PBEsol+DMFT at 600 K with a fixed double counting predicts that Pd4Te [Fdd2] has a magnetic ions' share of the states at the poorer edge of the gap by DMFT, taken as 0 if there is no gap or a wide band sets it of 0.00 %.
r2SCAN predicts that the (311) facet of C15b Laves phase Cu₄MgSn has a surface energy of 1.39 J/m².
r2SCAN predicts that CoNiPd2 [Fm-3m] has a volume of 13.2 Å³ per atom.
r2SCAN gives NiSnV₆ [Pm-3, cubic] a theoretical band gap of 0.00 eV.
r2SCAN+U gives CuFeLa₂O₅ [P-6m2, hexagonal] a bulk modulus of 123 GPa.
r2SCAN gives La₃NiO₄ [R-3m, rhombohedral] a volume of 16.9 Å³ per atom.
r2SCAN predicts that Li4O [Pmmn] has a formation energy of -1.15 eV per atom.
r2SCAN gives MgO₃Zn₂ [P2₁, monoclinic] a density of 4.76 g/cm³ and a cohesive energy of 4.24 eV/atom.
r2SCAN+U gives PdTiO2 [P21/m] (remark: the magnetic order is undecided) a magnetisation of 0.05 T, a size of the spin polarisation at Fermi level of 50 % and a lead of parallel spins over the best other order of 0.0 meV per magnetic atom.
r2SCAN predicts that TaGaC [P4/nmm] has a volume of 15.1 Å³ per atom.
r2SCAN+rVV10 gives AuP [Imma, orthorhombic] (spin polarization neglected) a volume of 20.9 Å³ per atom.
RPA on RPBE's orbitals, for r2SCAN's lowest face predicts that AlFeH₆Li [R3, rhombohedral] has a surface energy by the RPA of 0.66 J/m².
PET-OMat, harmonic, on a structure that the potential relaxed and DFT didn't predicts that Mn₂O₅Y₂ [P-3m1, trigonal] has a lowest optical phonon at Γ (negative if imaginary) by a learned potential of 88 cm⁻¹, a highest phonon at Γ without the LO shift by a learned potential of 510 cm⁻¹, a lowest phonon among the waves that double the cell (negative if imaginary) by a learned potential of 46 cm⁻¹, a most imaginary phonon (negative, or 0 if there is none) by a learned potential of 0 cm⁻¹, a top of the phonon spectrum by a learned potential of 580 cm⁻¹ and a mean phonon frequency by a learned potential of 281 cm⁻¹.
r2SCAN predicts that MoO [P2₁/m, monoclinic] has a largest atomic moment of 0.32 μB, a magnetisation of 0.00 T, a size of the spin polarisation at Fermi level of 0.00 % and a lead of parallel spins over the best other order of -8 meV per magnetic atom.
r2SCAN+rVV10 gives Cu₂Se₃ [Pmn2₁, orthorhombic] a formation energy of -0.14 eV per atom.
r2SCAN predicts that CdCu₂O₄ [Fd-3m, cubic] has a bulk modulus of 166 GPa.
r2SCAN predicts that Mg2Co6C [Fm-3m] has a density of 6.79 g/cm³, an energy above competing phases of 160 meV/atom, a cohesive energy of 4.22 eV/atom and a states at Fermi level of 0.57 per eV per atom.
r2SCAN+rVV10 predicts that MgNiGe3As4 [P-1] has a formation energy of -0.19 eV per atom.
HSE06 gives Cs₂₀I₁₄P₆S [P-3, trigonal] a theoretical band gap of 1.42 eV.
r2SCAN gives MgMoO₄ [P-1, triclinic] a bulk modulus of 130 GPa.
r2SCANh predicts that Fe₄Mo₂O₉ [P-1, triclinic] (remark: the magnetic order is undecided) has a magnetic moment of 0.07 μB per atom.
r2SCAN gives LiCu5Al6Te12 [P2221] a volume of 27.8 Å³ per atom.
r2SCAN predicts that Mg₂Sc₂Te₅ [Cm, monoclinic] has a formation energy of -1.24 eV per atom.
r2SCAN gives FSbSr₂ [P4₂/mmc, tetragonal] a formation energy of -2.25 eV per atom.
r2SCAN+rVV10 gives Bi4O5S [P1] a volume of 17.5 Å³ per atom.
r2SCAN+rVV10 gives NbCo3P2 [Pm] a largest atomic moment of 1.42 μB, a magnetisation of 0.29 T, a size of the spin polarisation at Fermi level of 70 % and a lead of parallel spins over the best other order of 5 meV per magnetic atom.
r2SCAN gives Pt3HgCd2 [Cmmm] a formation energy of -0.28 eV per atom.
r2SCAN+rVV10 gives Bi₂Mn₂Pd [C2/m, monoclinic] a formation energy of 0.04 eV per atom.
r2SCAN gives SrScAlTiO6 [Pc] a density of 4.75 g/cm³ and a cohesive energy of 6.52 eV/atom.
r2SCAN gives Si₅Sr₃Tm₂ [P2₁/m, monoclinic] an energy above competing phases of 55 meV/atom and a states at Fermi level of 0.38 per eV per atom.
r2SCAN+U predicts that Al₃O₁₂V₂Y₃ [Ia-3d, cubic] has a theoretical band gap of 1.58 eV.
r2SCAN+rVV10 predicts that B₆Bi₂O₉ [C2, monoclinic] has a formation energy of -2.22 eV per atom.